Cu diffusion in the Ru bulk by r²SCAN+rVV10 (remark: the same calculation in r2SCAN missed its lab check) => Q = E_f + Em (E_f = 0 if no defect must form) 4.96 eV
AlN, platinum substituting for aluminum (Pt_Al), q = +1, 2 unpaired spins by HSE06 hybrid DFT (remark: its small supercell probably lowers the symmetry) => on-site force constant of Pt along the softest direction 14.2 eV/Å², on-site IFC of Pt (intermediate axis) 14.3 eV/Å², Pt self-force constant along the stiffest principal axis 17.3 eV/Å²
Cl-covered Ge(110), neutral Al atom on Ge's site, 1.36 nm² cell by HSE06-D3(BJ)//r²SCAN+rVV10 (remark: r2SCAN+rVV10 missed its lab check; includes the strain of a crowded layer) => energy change on moving the atom from the sixth layer to the second layer 0.07 eV, E_seg(6→3), negative = favourable 0.01 eV, E_seg(6→4), negative = favourable -0.01 eV
(0001)-oriented β-Si₃N₄ with surface concentrations of 6.0 × 10¹⁴ NH₂/cm² and 6.0 × 10¹⁴ NH/cm², Hf atom (in a molecule with no bond to the surface; bonded to 4 N) of intact adsorbed Hf(NEtMe)4, 0.67 nm⁻² coverage by HSE06 ΔSCF on r²SCAN+rVV10 geometries (remark: not checked against measurements; less sure for a transition metal in a compound) => Hf 4f7/2 XPS chemical shift vs. Hf bonded to 4 N in TEMAHf vapor -0.46 eV
Cl-substituted rutile GeO₂(110) (initially bare, 3.7 O/nm² replaced, 2 Cl per O), reaction O(surface) + Cl2(g) → 2 Cl(surface) + 1/2 O2(g), 1.07 nm² surface cell by HSE06//r²SCAN+rVV10 (remark: not checked against measurements; sensitive to the slab's thickness) => average reaction energy from zero to this coverage 0.22 eV
MgO (Fm-3m), Li on Mg's site next to N on O's site, charge -1, spin 1/2, about C4v symmetry by HSE06 hybrid DFT => total spin population on the Li atoms 0.04 electrons, total spin population on the Mg atoms 0.04 electrons, total spin population on the N atoms 0.80 electrons, total spin population on the O atoms 0.12 electrons
amorphous In-Ga-Zn oxide (In:Ga:Zn = 2:1:2), Ga atom (neighbours O at 1.83, 1.87 and 1.88 Å; H at 1.61 Å; nearest metal In at 3.01 Å; 1.61 Å from the defect) at an O vacancy holding one H (charge 0; as H on metal; the missing O was bonded to 2 Ga and 1 Zn; nearest metals Ga at 1.7 Å, Zn at 1.9 Å, Ga at 2.3 Å, Zn at 3.0 Å and In at 3.4 Å) by HSE06 on r²SCAN geometries (remark: not checked against measurements; a learned potential made the glass; it may ionize in a larger cell; this method's Ga and In couplings were 30 to 70% too small in two measured radicals; the isotropic part lacks core polarization; this form is never the stable one in HSE06) => A_iso(⁶⁹Ga) -28.7 MHz, ⁶⁹Ga hyperfine tensor eigenvalue closest to zero -15.3 MHz, ⁶⁹Ga HFC tensor principal value of intermediate magnitude -33.8 MHz, principal ⁶⁹Ga hyperfine coupling constant of largest magnitude -37.1 MHz
clean Ir(111), ordered monolayer of the carboxylic acid C9H18O2 (R-COOH → RCOO* + ½ H2, R = octyl), packing density 3.93 molecules/nm², 1 per supercell by r²SCAN+rVV10 on rev-vdW-DF2 geometries (remark: not checked against measurements; a thicker slab probably binds a little more strongly) => SAM formation energy per molecule vs the unfunctionalized surface and gas-phase precursor (negative if exothermic) -1.51 eV
ordered Hf₀.₅Zr₀.₅O₂ (Pc), antimony substituting for hafnium (Sb_Hf), spin magnetic moments of 1 and 0 μB in charge states -4 and -5, respectively by HISS + one-dimensional multiphonon theory with HSE06 coupling (remark: one charge is never the lowest (negative U); the same atoms are lower as another defect; an unsure charge correction; the carrier changes its orbital on the way; the repulsion is overstated; such values missed their lab check badly, and real capture can be far faster) => direct multiphonon electron capture cross-section at 300 K, charge state -4 5.8e-21 cm²
aqueous-phase conversion of [Ru(C₂H₈N₂)₂(H₂O)₂]³⁺ to [Ru(C₂H₈N₂)₃]³⁺ by uptake of neutral C₂H₈N₂ and loss of 2 H₂O, ligand, in any protonation state: ethylenediamine by r²SCAN-D4/SMD//B3LYP-D4 with no outer waters (remark: the same calculation in ωB97M-V/SMD missed its lab check; the method's mean absolute error on like measurements is 10.1 log units) => log10 of the association constant at 25 °C 20.0
initially clean, unterminated 4H-SiC(112̄0) after adsorbing 14.9 nm⁻² of O, removal of one surface atom as SiO(g), 1.07 nm² surface cell by rev-vdW-DF2//r²SCAN+rVV10 (remark: not checked against measurements; a lower structure may exist; a rebuilt layer, which a real surface needn't reach; an upper bound) => ΔE_removal at the most favorable site found, with any ligands drawn from the surface 6.48 eV
Ge–Si bond cleavage in GeH₂F-SiH₃ (a cluster model of SiGe) by HF₂⁻ in aqueous solution, 3 additional explicit water molecules, 1 M etchant, associative mechanism by LC-ωPBE-D3(BJ)/SMD//B3LYP-D4 (remark: this method missed its lab check; rough, as its top isn't a saddle; ωB97M-V's barriers for Ge and SiGe are far above those from measured etch rates) => Gibbs free energy barrier at 25 °C (largest rise from the reactants or any preceding minimum) 168.3 kJ mol⁻¹, log10(k_Eyring/s⁻¹) per bond at 25 °C with 1 mol/L etchant -16.7
cubic O₃Sc₂, fluorine–fluorine complex (F_O–F_O), most stable configuration of each charge state by DD-r²SCAN (remark: not checked against measurements) => relaxation volume in charge state 0 4.9 Å^3, lowest (most negative or least positive) strain derivative of the formation energy among defect orientations, (001) biaxial tension, q = 0 -87 meV/%, biaxial strain coefficient of the defect formation energy ((001) plane, tensile positive), highest value over all orientations, charge state 0 -23 meV/%, dE_f/dε for uniaxial stress ∥ [110] (ε > 0 in tension, q = 0, min. over orientations) -58 meV/%, highest slope of formation energy vs. tensile strain among defect orientations, uniaxial stress along [110], charge 0 -8 meV/%
amorphous In-Ga oxide (In:Ga = 3:1), In atom (bonded to 5 O; 3.37 Å from the defect) at interstitial H (charge +1; as a hydroxyl; nearest metals In at 2.6 Å, In at 2.6 Å, In at 2.6 Å, In at 2.8 Å and In at 3.2 Å) by HSE06 on r²SCAN geometries (remark: such values missed their lab check, which had only other elements; a learned potential made the glass; includes a lasting rearrangement of the glass) => C_Q (e²qQ/h) of ¹¹⁵In 205 MHz
amorphous In2O3, O atom (bonded to 4 In; 3.37 Å from the defect) at interstitial H (charge -1; as a hydroxyl; nearest metals In at 2.6 Å, In at 2.7 Å, In at 2.8 Å, In at 3.5 Å and In at 3.6 Å) by HSE06 on r²SCAN geometries (remark: such values missed their lab check; a learned potential made the glass; the structure isn't a minimum in HSE06; it may ionize in a larger cell; metals trap two of the electrons, and in HSE06 such forms are almost never as stable as charge +1; includes a lasting rearrangement of the glass) => ¹⁷O C_Q 3.60 MHz
cubic C (Fd3̄m), silicon–sulfur complex (Si_C–S_C), charge -1, spin 1/2, about Cs symmetry, nucleus: S with 3 C at 1.72 to 1.97 Å and 1 Si at 1.93 Å, part of the defect, 1.97 Å from the atom with the most spin by HSE06 hybrid DFT => e²Qq/h of ³³S -21.1 MHz, η 0.31, net spin within the atom's Voronoi cell 0.250 electrons, atomic s spin population ρs (PAW sphere) 0.030 electrons, p-projected spin magnetization within the atom's PAW sphere 0.141 electrons, Nd↑ − Nd↓ in the atom's PAW sphere 0.035 electrons